{"compound": "Si40O40N18C10H14 model of amorphous SiOCN with 11 at.% hydrogen", "system": "reaction Si-N + CH3OH → Si-OCH3 + H-N of one molecule with one Si-N bond, attack on one representative Si center with 1 O, 2 N and 1 C neighbors, breaking its 1.78 Å bond to the N that bridges 3 Si at 109° and 126° to that bond", "method": "r2SCAN+rVV10", "remark": "barely checked against measurements; the glass is a bond-switching model; probably about 0.2 eV too low, to judge by coupled cluster on molecules; the attacked bond doesn't fully break; a higher saddle may lie on the way", "transition-state energy relative to the gas-phase molecule and pristine glass [eV]": 2.09, "ΔE‡ relative to the molecule's lowest minimum beside the bond [eV]": 2.33}
{"compound": "silicon (amorphous, hydrogenated, 10 at.% H, cell formula H12Si108)", "system": "reaction Si-Si + H2S → Si-SH + H-Si of one molecule with one Si-Si bond, minimum from a search over such bonds", "method": "r2SCAN on r2SCAN+rVV10 geometries", "remark": "barely checked against measurements; a learned potential made the glass; some cells of the glass have a lower form; probably about 0.2 eV too low, to judge by coupled cluster on molecules", "transition-state energy relative to the gas-phase molecule and pristine glass [eV]": 0.79}
{"compound": "amorphous hydrogenated silicon carbonitride (a-SiCN:H) containing 21 at.% hydrogen (Si46N32C26H28 model)", "system": "reaction Si-N + H2 → Si-H + H-N of one molecule with one Si-N bond, minimum from a search over such bonds", "method": "r2SCAN+rVV10", "remark": "barely checked against measurements; the glass is a bond-switching model; this glass's gap and easiest reactions may be those of defects; probably about 0.2 eV too low, to judge by coupled cluster on molecules", "transition-state energy relative to the gas-phase molecule and pristine glass [eV]": 1.16}
{"compound": "glassy GeSe", "system": "reaction Ge-Ge + NH3 → Ge-NH2 + H-Ge of one molecule with one Ge-Ge bond, for a typical Ge–Ge bond of 2.47 Å, with 2 Se and 2 Ge neighbors on the attacked atom and 2 Se and 2 Ge on the leaving atom, whose other bonds make angles of 91°, 102° and 151° with this bond", "method": "rev-vdW-DF2 on r2SCAN+rVV10 geometries", "remark": "barely checked against measurements; a learned potential made the glass; probably about 0.2 eV too low, to judge by coupled cluster on molecules", "transition-state energy relative to the gas-phase molecule and pristine glass [eV]": 2.15, "ΔE‡ relative to the molecule's lowest minimum beside the bond [eV]": 2.14}
{"compound": "glassy Nb2O5", "system": "reaction Nb-O + NH3 → Nb-NH2 + H-O of one molecule with one Nb-O bond, for one representative 2.01 Å Nb–O bond, attacked Nb coordinated by 5 O, leaving O by 3 Nb, at 105° and 124° to the breaking bond", "method": "r2SCAN+rVV10", "remark": "barely checked against measurements; a learned potential made the glass; other bonds change too; probably about 0.2 eV too low, to judge by coupled cluster on molecules; the search is unsure in glasses with a metal", "transition-state energy relative to the gas-phase molecule and pristine glass [eV]": 1.66}
{"compound": "glassy La2Si2O7", "system": "reaction Si-O + H2 → Si-H + H-O of one molecule with one Si-O bond, one representative site: d(Si–O) = 1.61 Å, attacked Si neighbors 4 O, leaving O neighbors 1 Si + 2 La, ∠Si–O–X = 95°, 139° from this bond", "method": "r2SCAN on r2SCAN+rVV10 geometries", "remark": "barely checked against measurements; a learned potential made the glass; other bonds change too; probably about 0.2 eV too low, to judge by coupled cluster on molecules; the search is unsure in glasses with a metal; the attacked bond doesn't fully break", "transition-state energy relative to the gas-phase molecule and pristine glass [eV]": 2.69}
{"compound": "amorphous InGaZnO4", "system": "reaction Ga-O + CH3OH → Ga-OCH3 + H-O of one molecule with one Ga-O bond, at one 1.86 Å bond picked as typical, with the attacked Ga bonded to 5 O, and the leaving O to 2 Ga, 1 In and 1 Zn at angles of 91°, 100° and 158° to the bond", "method": "PBE0-D3(BJ) on r2SCAN+rVV10 geometries", "remark": "barely checked against measurements; a learned potential made the glass; other bonds change too; probably about 0.2 eV too low, to judge by coupled cluster on molecules; the search is unsure in glasses with a metal; the attacked bond doesn't fully break; includes a lasting rearrangement of the glass", "transition-state energy relative to the gas-phase molecule and pristine glass [eV]": 3.05}
{"compound": "amorphous Hf2Si2O5N2", "system": "reaction Hf-N + H2 → Hf-H + H-N of one molecule with one Hf-N bond, at one 2.41 Å bond picked as typical, with the attacked Hf bonded to 5 O and 3 N, and the leaving N to 2 Si and 2 Hf at angles of 90°, 97° and 129° to the bond", "method": "PBE0-D3(BJ) on r2SCAN+rVV10 geometries", "remark": "barely checked against measurements; a learned potential made the glass; other bonds change too; probably about 0.2 eV too low, to judge by coupled cluster on molecules; the search is unsure in glasses with a metal; the attacked bond doesn't fully break; the product is barely a minimum", "transition-state energy relative to the gas-phase molecule and pristine glass [eV]": 2.32, "ΔE‡ relative to the molecule's lowest minimum beside the bond [eV]": 1.92}
{"compound": "amorphous silicon oxycarbide with 9% C and no H (modelled as Si42C10O64)", "system": "reaction Si-O + HBr → Si-Br + H-O of one molecule with one Si-O bond, lowest found in a search over such bonds", "method": "r2SCAN+rVV10", "remark": "barely checked against measurements; the glass is a bond-switching model; probably about 0.2 eV too low, to judge by coupled cluster on molecules", "transition-state energy relative to the gas-phase molecule and pristine glass [eV]": -0.02}
{"compound": "Si28B6P4O75 model of BPSG with three B and two P for every 14 Si", "system": "reaction Si-O + HCl → Si-Cl + H-O of one molecule with one Si-O bond, for one representative 1.6 Å Si–O bond, attacked Si coordinated by 4 O, leaving O by 2 Si, Si–O–Si angle 138°", "method": "rev-vdW-DF2 on r2SCAN+rVV10 geometries", "remark": "barely checked against measurements; the glass is a bond-switching model; probably about 0.2 eV too low, to judge by coupled cluster on molecules; the attacked bond doesn't fully break", "transition-state energy relative to the gas-phase molecule and pristine glass [eV]": 1.61, "ΔE‡ relative to the molecule's lowest minimum beside the bond [eV]": 1.97}
{"compound": "amorphous GeS2", "system": "reaction S-S + HBr → S-Br + H-S of one molecule with one S-S bond, lowest found in a search over such bonds", "method": "PBE0-D3(BJ) on r2SCAN+rVV10 geometries", "remark": "barely checked against measurements; a learned potential made the glass; probably about 0.2 eV too low, to judge by coupled cluster on molecules", "transition-state energy relative to the gas-phase molecule and pristine glass [eV]": 0.75}
{"compound": "amorphous HfSiO4", "system": "reaction Hf-O + HBr → Hf-Br + H-O of one molecule with one Hf-O bond, at one 2.11 Å bond picked as typical, with the attacked Hf bonded to 6 O, and the leaving O to 1 Si and 2 Hf at angles of 92° and 135° to the bond", "method": "PBE0-D3(BJ) on r2SCAN+rVV10 geometries", "remark": "barely checked against measurements; a learned potential made the glass; probably about 0.2 eV too low, to judge by coupled cluster on molecules; the search is unsure in glasses with a metal; the attacked bond doesn't fully break", "transition-state energy relative to the gas-phase molecule and pristine glass [eV]": 1.47}